Relaxed structures from a DFT study of these cases:
- a Ga dangling bond (backed by three N) with added F near the interface of Si3N4 on the polar faces of GaN
- a Ga dangling bond (backed by three N) near the interface of Si3N4 on the polar faces of GaN

They can include metastable forms and reference structures, such as a clean host or a free molecule. Learned potentials proposed many of the starting structures, and made any amorphous part.

A periodic cell (FGa75H20N146Si50, charge +2), relaxed in HSE06:
292
Lattice="11.4786 0 0 -0.4415 11.4701 0 -0.2932 -0.2245 23.9293" pbc="T T T"
H 7.245 10.309 0.031
N 10.163 1.232 0.449
N 0.034 6.634 0.531
N 9.184 4.407 0.681
N 6.996 1.971 0.821
N 3.842 2.717 0.837
N 0.763 3.57 0.833
N 6.128 4.984 0.756
N 2.172 8.866 0.841
N 10.545 9.643 0.793
N 4.306 11.095 0.783
N 1.692 0.439 0.868
N 3.058 5.782 0.883
N 8.309 7.364 0.928
N 5.27 8.086 0.903
N 7.421 10.409 1.017
Ga 8.742 2.506 1.251
Ga 10.139 7.846 1.344
Ga 9.236 10.975 1.321
Ga 0.408 1.686 1.361
Ga 5.692 3.179 1.409
Ga 10.954 4.882 1.407
Ga 7.846 5.568 1.447
Ga 4.756 6.27 1.413
Ga 1.784 7.037 1.36
Ga 0.846 10.189 1.397
Ga 6.533 0.277 1.453
Ga 3.38 0.908 1.46
Ga 2.585 4.089 1.461
Ga 3.922 9.344 1.499
Ga 7.003 8.62 1.565
N 0.363 1.754 3.342
N 8.805 2.519 3.272
N 10.974 4.846 3.332
N 10.114 7.857 3.311
N 9.227 10.949 3.303
N 6.54 0.207 3.411
N 3.485 0.96 3.413
N 5.659 3.275 3.374
N 2.577 4.012 3.409
N 7.881 5.562 3.373
N 4.823 6.332 3.388
N 1.699 7.103 3.352
N 3.919 9.378 3.421
N 0.824 10.135 3.374
N 7.01 8.625 3.471
Ga 7.021 2.011 3.945
Ga 1.692 0.465 3.98
Ga 10.099 1.25 3.983
Ga 3.907 2.747 4.025
Ga 0.808 3.525 3.986
Ga 9.219 4.284 3.97
Ga 6.11 5.046 4.011
Ga 3.032 5.82 3.968
Ga -0.044 6.614 4.007
Ga 8.36 7.346 4.008
Ga 2.132 8.872 4.018
Ga 10.538 9.656 3.968
Ga 7.465 10.439 4.003
Ga 5.237 8.096 4.057
Ga 4.352 11.17 4.057
N 7.02 2.009 5.929
N 0.818 3.531 5.95
N 9.226 4.298 5.931
N 3.034 5.824 5.946
N 10.541 9.661 5.935
N 1.705 0.476 5.97
N 10.104 1.242 5.954
N 3.911 2.758 5.989
N 6.126 5.057 5.961
N -0.054 6.601 5.961
N 8.354 7.363 5.959
N 5.238 8.116 6.001
N 2.148 8.89 5.976
N 7.467 10.432 5.965
N 4.356 11.177 6.013
Ga 6.576 0.232 6.577
Ga 3.463 0.981 6.621
Ga 0.391 1.754 6.6
Ga 8.778 2.516 6.565
Ga 5.686 3.269 6.569
Ga 2.584 4.046 6.58
Ga 10.991 4.809 6.576
Ga 7.895 5.574 6.552
Ga 4.793 6.319 6.588
Ga 1.724 7.101 6.582
Ga 10.115 7.892 6.586
Ga 7.017 8.642 6.565
Ga 3.908 9.389 6.609
Ga 0.823 10.164 6.596
Ga 9.233 10.929 6.59
N 8.777 2.528 8.531
N 5.682 3.275 8.532
N 11.008 4.813 8.54
N 7.892 5.596 8.503
N 1.731 7.112 8.536
N 10.123 7.919 8.549
N 7.011 8.653 8.529
N 6.575 0.23 8.56
N 3.476 0.981 8.619
N 0.404 1.753 8.586
N 2.587 4.047 8.552
N 4.799 6.317 8.551
N 3.913 9.385 8.572
N 0.835 10.161 8.578
N 9.24 10.93 8.563
Ga 7.01 2.026 9.15
Ga 9.222 4.333 9.107
Ga 6.142 5.051 9.141
Ga -0.038 6.619 9.128
Ga 8.353 7.38 9.106
Ga 5.25 8.102 9.129
Ga 7.47 10.43 9.146
Ga 1.699 0.454 9.231
Ga 10.101 1.253 9.165
Ga 3.917 2.801 9.176
Ga 0.845 3.539 9.224
Ga 3.023 5.826 9.188
Ga 2.148 8.879 9.209
Ga 4.375 11.153 9.164
Ga 10.568 9.689 9.252
N 9.21 4.387 11.043
N 8.357 7.42 11.049
N 10.077 1.266 11.115
N 7.008 2.038 11.13
N 6.151 5.026 11.105
N 3.02 5.827 11.145
N -0.045 6.655 11.058
N 5.27 8.081 11.097
N 7.459 10.442 11.141
N 1.729 0.434 11.248
N 3.915 2.798 11.163
N 0.839 3.549 11.235
N 2.172 8.858 11.181
N 4.381 11.12 11.188
N 10.593 9.749 11.294
Ga 3.504 0.989 11.565
Ga 10.972 4.89 11.649
Ga 7.021 8.64 11.623
Ga 6.585 0.268 11.683
Ga 8.799 2.611 11.651
Ga 7.881 5.66 11.692
Ga 4.806 6.281 11.693
Ga 10.121 7.917 11.726
Ga 3.94 9.295 11.749
Ga 0.361 1.738 11.829
Ga 5.682 3.276 11.782
Ga 1.685 7.07 11.811
Ga 9.193 11 11.809
Ga 2.601 4.086 11.925
Ga 0.946 10.111 12.012
H 0.205 1.483 13.364
F 3.994 1.114 13.534
N 8.914 2.933 13.521
N 10.754 5.202 13.583
N 8.059 5.863 13.627
N 5.037 6.172 13.598
N 10.024 7.855 13.634
N 6.494 0.199 13.687
N 1.392 7.123 13.734
N 7.014 8.597 13.663
N 2.939 4.315 13.803
N 4.049 8.734 13.769
N 5.54 3.189 13.863
N 8.616 11.258 13.875
H -0.076 4.523 14.013
N 1.558 9.811 13.963
H 6.511 3.383 14.114
Si 9.098 4.582 14.063
Si 8.459 7.467 14.181
Si 5.445 7.668 14.238
H 4.157 9.646 14.229
Si -0.221 6.823 14.27
Si 7.074 10.385 14.343
H 0.423 2.627 14.43
Si 4.542 4.697 14.354
H 9.413 10.87 14.437
Si 8.803 1.541 14.525
Si 2.347 8.328 14.499
Si 5.322 1.359 14.57
N 7.083 1.188 14.762
N 0.512 3.358 15.137
Si 2.15 3.882 15.26
Si 0.877 10.586 15.258
N 1.472 0.796 15.497
N 9.131 4.309 15.721
N 10.656 10.603 15.675
N 9.994 1.765 15.797
N 3.372 2.686 15.806
N 4.62 0.395 15.903
N 5.692 7.618 15.922
N 8.47 7.868 15.873
N 6.593 10.107 15.927
N -0.409 6.757 16.008
Si 10.528 3.404 16.122
N 4.665 4.826 16.079
N 2.791 8.022 16.168
Si -0.171 0.777 16.251
Si 2.964 1.143 16.298
H 9.026 5.098 16.346
N 1.916 5.209 16.4
Si 7.03 8.529 16.522
Si 9.82 7.572 16.919
Si 4.356 7.9 16.916
N 1.289 10.032 16.895
Si 5.281 10.843 16.902
Si 4.514 3.325 16.958
H 6.454 2.071 17.1
Si 3.408 5.372 17.21
Si 0.454 5.694 17.151
Si -0.367 10.195 17.309
N 4.248 9.551 17.507
N 11.008 4.15 17.569
Si 2.505 9.158 17.606
N 5.667 2.332 17.682
H 6.808 6.049 17.849
N 2.548 1.338 17.926
N 10.309 8.904 17.944
N -0.182 0.325 17.976
N 6.824 0.101 18.149
N 9.394 6.415 18.088
N 4.041 6.673 18.102
N 3.482 3.967 18.177
N 7.086 8.741 18.196
H 1.986 0.611 18.341
N 0.591 6.714 18.566
Si 7.926 5.982 18.808
Si 2.678 2.7 18.944
Si 7.353 10.355 18.893
Si 10.035 3.861 19.027
Si 5.853 1.264 19.15
N 9.619 2.188 19.112
H 8.619 2.161 19.273
N 8.348 4.418 19.344
N 2.098 8.828 19.324
Si 10.35 0.671 19.421
Si 10.564 6.486 19.382
N 8.967 10.659 19.494
Si 10.098 9.28 19.647
Si 4.267 6.256 19.832
Si 6.499 8.105 19.761
N 4.972 -0.108 19.947
Si 1.594 7.24 19.92
N 1.331 3.007 19.982
N 10.933 4.94 20.046
N 3.884 2.232 20.053
N 5.417 4.88 20.164
N 6.422 2.466 20.34
N 2.556 5.836 20.253
N 7.493 6.833 20.265
N 9.886 7.753 20.312
N 4.886 7.903 20.276
N 6.631 9.744 20.329
Si 7.1 4.052 20.441
N 2.134 0.304 20.497
Si 1.122 4.635 20.609
N -0.033 9.879 20.577
Si 1.712 10.046 20.575
Si 3.771 0.692 20.8
Si 4.906 3.334 20.75
Si 4.774 9.721 20.813
N 10.987 0.909 21.143
Si 1.125 1.578 21.063
H -0.39 10.69 21.099
N 0.689 7.34 21.523
Si 8.693 7.353 21.479
H 0.146 8.2 21.478
N 3.133 9.879 21.667
Si 7.258 10.081 21.928
N 8.367 0.268 22.156
N 7.355 4.295 22.173
N 0.769 4.814 22.312
N 8.196 8.727 22.319
N 4.51 3.61 22.397
N 9.548 6.008 22.353
N 5.522 10.131 22.408
H 7.567 0.811 22.496
N 4.07 0.927 22.468
Si 9.807 1.242 22.517
N 1.671 2.284 22.542
N 10.117 3.017 22.522
H 5.465 6.101 22.548
Si -0.166 6.221 22.639
Si 8.966 4.382 22.836
Si 5.774 4.71 22.936
Si 3.421 2.391 23.049
Si 0.375 3.34 23.041
Si 4.05 10.821 22.964
H 10.191 9.407 23.703
H 7.961 7.307 23.849
H 5.017 7.921 23.815
H 1.937 8.648 23.751

A periodic cell (FGa75H20N146Si50, charge +1, net moment 1 μB), relaxed in HSE06:
292
Lattice="11.4786 0 0 -0.4415 11.4701 0 -0.2932 -0.2245 23.9293" pbc="T T T"
H 7.247 10.292 0.026
N 10.163 1.232 0.445
N 0.031 6.63 0.541
N 9.185 4.405 0.685
N 6.995 1.964 0.819
N 3.84 2.714 0.839
N 0.764 3.566 0.836
N 6.133 4.98 0.764
N 2.168 8.857 0.839
N 10.541 9.635 0.792
N 4.304 11.089 0.778
N 1.688 0.432 0.863
N 3.057 5.775 0.887
N 8.307 7.356 0.931
N 5.267 8.078 0.902
N 7.419 10.4 1.012
Ga 8.741 2.499 1.252
Ga 9.233 10.97 1.318
Ga 6.532 0.269 1.449
Ga 0.405 1.681 1.36
Ga 5.692 3.172 1.411
Ga 10.953 4.874 1.415
Ga 4.755 6.261 1.418
Ga 1.782 7.029 1.367
Ga 10.136 7.839 1.352
Ga 0.842 10.182 1.394
Ga 3.378 0.902 1.456
Ga 2.584 4.082 1.468
Ga 7.847 5.56 1.458
Ga 3.919 9.338 1.494
Ga 7.001 8.612 1.564
N 0.356 1.74 3.341
N 8.8 2.503 3.272
N 10.969 4.83 3.339
N 10.108 7.843 3.315
N 9.222 10.935 3.3
N 6.535 0.192 3.405
N 3.478 0.946 3.41
N 5.655 3.259 3.374
N 2.571 3.998 3.413
N 7.877 5.546 3.381
N 4.818 6.314 3.39
N 1.692 7.087 3.356
N 3.912 9.362 3.416
N 0.816 10.12 3.369
N 7.005 8.609 3.469
Ga 1.684 0.449 3.982
Ga 10.092 1.234 3.988
Ga 7.015 1.993 3.951
Ga 3.903 2.731 4.028
Ga 0.803 3.508 3.995
Ga 9.213 4.265 3.979
Ga 6.105 5.027 4.019
Ga 3.026 5.804 3.977
Ga -0.051 6.598 4.016
Ga 8.354 7.331 4.016
Ga 2.123 8.858 4.02
Ga 10.531 9.643 3.974
Ga 7.459 10.424 4.005
Ga 5.232 8.08 4.056
Ga 4.346 11.154 4.056
N 7.011 1.982 5.929
N 9.217 4.27 5.935
N 10.53 9.641 5.937
N 1.69 0.452 5.964
N 10.094 1.218 5.956
N 3.904 2.738 5.986
N 0.81 3.507 5.957
N 6.118 5.029 5.965
N 3.024 5.801 5.95
N -0.064 6.578 5.967
N 8.346 7.338 5.96
N 5.229 8.088 5.994
N 2.132 8.868 5.973
N 7.458 10.407 5.96
N 4.345 11.153 6.005
Ga 6.567 0.204 6.588
Ga 3.448 0.958 6.614
Ga 0.379 1.727 6.612
Ga 8.766 2.488 6.58
Ga 5.681 3.239 6.582
Ga 2.577 4.021 6.59
Ga 10.979 4.785 6.586
Ga 7.887 5.548 6.561
Ga 4.785 6.293 6.596
Ga 1.714 7.079 6.591
Ga 10.104 7.872 6.598
Ga 7.007 8.618 6.572
Ga 3.896 9.361 6.604
Ga 0.809 10.143 6.61
Ga 9.219 10.906 6.604
N 8.761 2.49 8.538
N 5.676 3.233 8.543
N 10.993 4.785 8.545
N 7.883 5.559 8.503
N 1.72 7.08 8.542
N 6.999 8.618 8.52
N 3.894 9.342 8.549
N 6.558 0.187 8.556
N 3.45 0.958 8.59
N 0.387 1.722 8.594
N 2.578 4.015 8.563
N 4.788 6.279 8.553
N 10.111 7.897 8.553
N 0.817 10.136 8.59
N 9.221 10.902 8.569
Ga 9.206 4.293 9.123
Ga -0.054 6.595 9.136
Ga 8.337 7.348 9.117
Ga 5.239 8.073 9.136
Ga 4.338 11.121 9.142
Ga 10.084 1.219 9.19
Ga 6.999 1.97 9.182
Ga 3.91 2.755 9.179
Ga 0.828 3.508 9.224
Ga 6.135 5.014 9.152
Ga 3.016 5.796 9.195
Ga 2.136 8.852 9.217
Ga 7.453 10.386 9.178
Ga 1.692 0.43 9.253
Ga 10.545 9.669 9.28
N 8.347 7.369 11.035
N 10.067 1.234 11.136
N 9.201 4.331 11.051
N 6.145 4.981 11.111
N -0.058 6.627 11.061
N 5.247 8.035 11.08
N 7.442 10.378 11.148
N 4.298 11.069 11.094
N 6.996 1.949 11.156
N 3.914 2.75 11.169
N 0.83 3.52 11.237
N 3.009 5.785 11.167
N 2.148 8.822 11.181
N 1.713 0.414 11.265
N 10.558 9.735 11.321
Ga 3.499 0.938 11.644
Ga 6.501 0.136 11.71
Ga 8.778 2.556 11.698
Ga 10.955 4.864 11.65
Ga 7.881 5.618 11.713
Ga 4.809 6.244 11.707
Ga 10.089 7.889 11.732
Ga 7.002 8.577 11.704
Ga 0.343 1.707 11.848
Ga 5.696 3.22 11.78
Ga 1.669 7.047 11.817
Ga 3.933 9.262 11.751
Ga 2.606 4.026 11.853
Ga 9.13 10.992 11.872
Ga 0.922 10.081 12.014
H 0.23 1.537 13.395
N 6.115 -0.069 13.528
N 8.938 2.946 13.549
F 3.93 1.229 13.557
N 10.785 5.189 13.585
N 8.071 5.764 13.633
N 4.974 6.096 13.619
N 9.992 7.801 13.63
N 6.974 8.256 13.592
N 4.048 8.668 13.745
N 1.412 7.085 13.752
N 9.025 -0.011 13.936
N 5.609 3.146 13.871
N 2.997 4.234 13.853
H -0.036 4.522 14.007
N 1.547 9.785 13.963
H 6.587 3.356 14.095
Si 9.142 4.564 14.08
H 4.258 9.604 14.121
Si 8.395 7.404 14.155
Si 5.486 7.613 14.204
Si -0.228 6.821 14.269
Si 4.661 4.634 14.408
Si 5.508 1.264 14.494
H 0.467 2.664 14.478
Si 2.379 8.321 14.494
H 9.322 10.97 14.488
Si 6.955 11.171 14.621
Si 8.81 1.707 14.709
N 7.218 1.359 15.238
N 0.542 3.415 15.168
Si 0.89 10.588 15.256
Si 2.133 3.939 15.364
N 1.516 0.802 15.494
N 9.19 4.326 15.748
N 10.671 10.641 15.681
N 3.338 2.774 15.832
N 4.646 0.46 15.907
N 10.092 1.837 15.899
N 5.689 7.643 15.909
N 8.463 7.851 15.858
N 6.584 10.169 15.931
N -0.394 6.783 16.016
N 4.738 4.826 16.12
Si 10.589 3.46 16.184
N 2.805 8.036 16.18
Si -0.112 0.799 16.278
Si 3.018 1.169 16.257
H 9.028 5.116 16.356
N 1.957 5.284 16.429
Si 7.035 8.586 16.445
Si 9.8 7.584 16.904
Si 4.379 7.938 16.911
N 1.291 10.031 16.894
Si 5.272 10.872 16.921
H 6.395 2.019 17.039
Si 4.551 3.337 16.998
Si 3.465 5.404 17.231
Si 0.475 5.763 17.173
Si -0.362 10.199 17.304
N 4.244 9.582 17.524
N 11.067 4.216 17.614
Si 2.511 9.169 17.605
N 5.685 2.332 17.708
H 6.816 6.05 17.845
N 2.582 1.383 17.897
N 10.303 8.914 17.939
N -0.14 0.319 18
N 9.404 6.432 18.096
N 4.079 6.705 18.113
N 6.846 0.119 18.174
N 3.497 3.992 18.19
N 7.083 8.765 18.156
H 2.001 0.65 18.279
N 0.599 6.754 18.594
H 8.723 2.151 18.724
Si 7.932 5.993 18.803
Si 2.675 2.725 18.948
Si 7.369 10.361 18.879
N 9.657 2.212 19.116
Si 10.063 3.893 19.06
Si 5.903 1.271 19.158
N 8.36 4.429 19.344
N 2.111 8.847 19.332
Si 10.367 0.687 19.422
Si 10.566 6.518 19.388
N 8.98 10.676 19.493
Si 10.108 9.3 19.641
Si 6.506 8.126 19.726
Si 4.284 6.284 19.842
Si 1.604 7.268 19.943
N 4.982 -0.071 19.952
N 1.309 3.033 19.969
N 3.833 2.284 20.106
N 10.937 4.98 20.078
N 5.426 4.901 20.175
N 2.567 5.862 20.264
N 7.499 6.858 20.253
N 9.893 7.779 20.324
N 4.899 7.928 20.279
N 6.644 9.755 20.318
N 6.404 2.481 20.356
Si 7.115 4.047 20.442
N 2.143 0.325 20.488
Si 1.13 4.66 20.619
N -0.023 9.893 20.582
Si 1.721 10.068 20.571
Si 3.776 0.726 20.8
Si 4.902 3.36 20.759
Si 4.786 9.742 20.804
N 10.994 0.935 21.136
Si 1.134 1.6 21.054
H -0.381 10.703 21.101
N 0.696 7.361 21.547
Si 8.69 7.372 21.477
H 0.153 8.222 21.5
N 3.141 9.895 21.663
Si 7.264 10.094 21.918
N 8.373 0.28 22.152
N 7.364 4.3 22.176
N 0.776 4.829 22.324
N 8.196 8.741 22.326
N 4.519 3.628 22.413
N 9.546 6.024 22.361
N 5.531 10.15 22.4
H 7.572 0.822 22.491
N 4.074 0.938 22.473
Si 9.81 1.256 22.509
N 1.678 2.301 22.537
N 10.124 3.031 22.524
H 5.488 6.112 22.564
Si -0.167 6.233 22.647
Si 8.972 4.394 22.84
Si 5.787 4.716 22.944
Si 3.428 2.403 23.048
Si 0.381 3.35 23.044
Si 4.054 10.829 22.958
H 1.93 8.634 23.749
H 10.18 9.395 23.702
H 5.014 7.906 23.814
H 7.962 7.289 23.852
